First-principles data

At the r2SCAN+rVV10 level, 237Np Mössbauer spectroscopy of monoclinic Cs$_2$NpPu$_2$S$_6$ (#12) shows a Np Mössbauer shift δ (w.r.t. NpAl$_2$) of 0.00 mm/s.

At the r2SCAN level, 237Np Mössbauer spectroscopy of tetragonal Cs$_2$NpI$_2$Br$_4$ (#139) shows a Np Mössbauer shift δ (w.r.t. NpAl$_2$) of -1 mm/s.

According to r2SCAN, the 237Np Mössbauer spectrum of Ac2NpO5 (C2/c) has a Np Mössbauer shift δ (w.r.t. NpAl$_2$) of -7 mm/s.

According to r2SCAN, the 237Np Mössbauer spectrum of Rb3Sr2NpO6 (C2/m) has a Np Mössbauer shift δ (w.r.t. NpAl$_2$) of -35 mm/s.